Simulation summary

With rev-vdW-DF2, we obtain for loss of one I atom from adsorbed SiF₃I to the surface, forming SiF₃* and I*, on Si-terminated WSi₂(112) in the tetragonal phase (remark: not checked against measurements) a surface reaction energy ΔE, each adsorbate in its own cell of -1.47 eV.
Calculations on the reaction Si-C + HF → Si-F + H-C of one molecule with one Si-C bond in non-crystalline SiOCN with 11 atom % H (represented by Si₄₀O₄₀N₁₈C₁₀H₁₄) (at one 1.84 Å bond picked for a low transition state, with the attacked Si bonded to 2 O, 1 N and 1 C, and the leaving C to 4 Si at angles of 96°, 103° and 119° to the bond) with rev-vdW-DF2 on r²SCAN+rVV10 geometries (remark: the same calculation in r2SCAN+rVV10 missed its lab check on reaction energies; the glass is a bond-switching model) yield an energy of reaction from the separated gas molecule and glass, negative when energetically favored of -1.15 eV.
Calculations on the reaction HfCp2Me2 → Hf(C5H5)Me2* + C5H5* (HfCp2Me2 = bis(cyclopentadienyl)dimethylhafnium) on clean TiN(100) surface (in-plane cell area 1.16 nm²) with RPBE//r²SCAN+rVV10 (remark: not checked against measurements) yield a reaction energy to the adsorbed products, relative to the separated reactants of 1.51 eV.
Calculations on the reaction [C8H10O2Si]H* + RuO4 → [C8H10O2Si]ORuO2(OH)* at a full inhibitor layer of trimethoxy(phenyl)silane (bound by SiPh(OMe)3 + H* → SiC8H11O2* + CH4O; 2.1 per nm²), less one molecule per cell, on amorphous SiO2 with 4.1 OH per nm² (1.45 nm² cell) with r²SCAN+rVV10 (remark: not checked against measurements; one patch of a glass that a learned potential made; the reference layer relaxed to a lower form; the slab has a lower form) yield a reaction energy to the adsorbed products, relative to the separated reactants of -1.72 eV.
Calculations on the reaction cyclo[C(CHCH)CHCHCHCHCH]* + O* → cyclo[C(CCH)CHCHCHCHCH]* + OH* on Mo(110) with RPBE//rev-vdW-DF2 (remark: not checked against measurements) yield a surface reaction energy ΔE, each adsorbate in its own cell of 0.48 eV.
With r²SCAN+rVV10, we obtain for the reaction Mo(C6H6)2 → Mo(C6H6)* + C6H6 on native copper oxide modeled as Cu₂O(100) with 5.6 bridging OH nm⁻² (in-plane cell area 1.43 nm²) (remark: not checked against measurements; a structure isn't fully relaxed) an overall energy change of reaction from isolated reactants to isolated products of 0.15 eV and an energy of the separated products relative to the separated reactants, with surface annealing of -0.07 eV.
Calculations on MoO₂Br₂(a) + Si(a) → MoO₂Br(a) + SiBr(a) on Mo₃Si(110) (Si-terminated) with rev-vdW-DF2 (remark: this method puts whole depositions too far uphill) yield a surface reaction energy ΔE, each adsorbate in its own cell of 0.32 eV.
With optB88-vdW//rev-vdW-DF2, we obtain for SiF* → F* + Si* on Co/Si-terminated CoSi(100) (remark: not checked against measurements) a surface reaction energy ΔE, each adsorbate in its own cell of 0.06 eV.
With optB88-vdW//rev-vdW-DF2, we obtain for the reaction TiBr* + H* → Ti* + HBr* on Al-terminated γ-TiAl(110) (remark: this method puts whole depositions too far uphill) a surface reaction energy ΔE, each adsorbate in its own cell of 2.61 eV.
With optB88-vdW//rev-vdW-DF2, we obtain for the reaction Al(N(CH3)2)(CH3)* → Al(CH3)* + N(CH3)2* on W(110) (remark: this method puts whole depositions too far uphill) a surface reaction energy ΔE, each adsorbate in its own cell of -0.17 eV.
With rev-vdW-DF2, we obtain for the reaction ring-C6* → chain-C6* on Ni-terminated δ-Ni2Si(100) (axes b < a < c) (chain-C6: a chain of bare carbon atoms, ring-C6: a ring of bare carbon atoms) (remark: not checked against measurements) a surface reaction energy ΔE, each adsorbate in its own cell of -1.51 eV.
Calculations on the reaction Si-O + HF → Si-F + H-O of one molecule with one Si-O bond in Zn₂SiO₄ in the amorphous state (search over bonds of this kind, lowest result) with rev-vdW-DF2 on r²SCAN+rVV10 geometries (remark: the same calculation in r2SCAN+rVV10 missed its lab check on reaction energies; a learned potential made the glass; the search is unsure in glasses with a metal) yield an energy of reaction from the separated gas molecule and glass, negative when energetically favored of -0.88 eV.
With RPBE//rev-vdW-DF2, we obtain for the surface reaction Al(CH₂CHCH₂)I_ads → AlI_ads + CH₂CHCH₂_ads at the Al/Ni-terminated (110) surface of NiAl (remark: this method puts whole depositions too far uphill) a surface reaction energy ΔE, each adsorbate in its own cell of 0.30 eV.
Calculations on the reaction MoCl5 → MoCl4* + Cl* on clean copper (111) surface (in-plane cell area 0.88 nm²) with rev-vdW-DF2//r²SCAN+rVV10 (remark: not checked against measurements) yield a reaction energy to the adsorbed products, relative to the separated reactants of -2.82 eV.
Calculations on the reaction acac* → CH₃C(O)CHC(CH₂)O* + H* on Al/Ir-terminated IrAl(110) (acac: acetylacetonate) with rev-vdW-DF2 (remark: not checked against measurements) yield a surface reaction energy ΔE, each adsorbate in its own cell of -0.39 eV.
Calculations on the reaction SiBrCl3* → SiBrCl2* + Cl* on Si-terminated Mo5Si3(110) with r²SCAN+rVV10//rev-vdW-DF2 (remark: not checked against measurements) yield a surface reaction energy ΔE, each adsorbate in its own cell of -1.58 eV.
With r²SCAN+rVV10//rev-vdW-DF2, we obtain for Al(N(CH₃)₂)2Cl* → Al(N(CH₃)₂)Cl* + N(CH₃)₂* on the Al/Co-terminated CoAl(110) surface (remark: this method puts whole depositions too far uphill; the slab's lower magnetic state isn't used) a surface reaction energy ΔE, each adsorbate in its own cell of -0.12 eV.
With rev-vdW-DF2, we obtain for the reaction Ru(C2H5)Cp(CO)* → RuCp(CO)* + C2H5* on Ru(0001) (remark: this method puts whole depositions too far uphill) a surface reaction energy ΔE, each adsorbate in its own cell of -0.63 eV.
With r²SCAN+rVV10, we obtain for the reaction N-H* + HfCl4 → N-HfCl3* + HCl at a full inhibitor layer of butylamine (bound by BuNH2 → C4H11N*; 1.7 per nm²) on amorphous Si₃N₄ with 4.3 NH₂ and 4.3 NH per 100 Å² of surface (in-plane cell area 1.16 nm²) (remark: not checked against measurements; its edge-sharing tetrahedra may be unusually reactive; one patch of a glass that a learned potential made; the slab has a lower form) an overall energy change of reaction from isolated reactants to isolated products of -1.22 eV.
Calculations on the reaction CCN* → CN* + C* on Ir(211) with r²SCAN+rVV10//rev-vdW-DF2 (remark: not checked against measurements) yield a surface reaction energy ΔE, each adsorbate in its own cell of -0.76 eV.
Calculations on the reaction I* + H* → HI(g) (recombinative desorption) at two top atoms that surface each other across a trough (Si-I and Ge-H) on Si(110) surface with all other surface sites capped by H (in-plane supercell area 1.25 nm²) with HSE06-D3(BJ)//r²SCAN+rVV10 (remark: not checked against measurements) yield a ΔE_rxn (separated products) of 3.06 eV.
Calculations on the reaction RuF4* → RuF3* + F* on Al-terminated RuAl(100) precovered with 5.6 CH3 per nm² (1.07 nm² cell) with r²SCAN+rVV10//rev-vdW-DF2 (remark: this method puts whole depositions too far uphill; the layer rearranges into a higher form than its reference, and a lower one may exist) yield a surface reaction energy ΔE, each adsorbate in its own cell of -1.18 eV.
With rev-vdW-DF2, we obtain for SiHI₃(ads) → SiI₃(ads) + H(ads) on Si-terminated CoSi₂(111) (remark: not checked against measurements) a surface reaction energy ΔE, each adsorbate in its own cell of -1.19 eV.
With ωB97M-V//r²SCAN+rVV10, we obtain for the ligand transfer F* + SiCl3(CH3) → Cl* + SiFCl2(CH3), which hands Cl to a top Al atom (originally bonded to 3 O and 3 F) on surface-fluorinated α-Al₂O₃(0001), 15.3 F nm⁻² (1.37 nm² slab cell) (remark: not checked against measurements; a surface atom is also pulled from its site; the product has a lower form) a ΔEr from isolated reactants to desorbed products of 2.24 eV and an energy to desorb the gaseous product of 0.65 eV.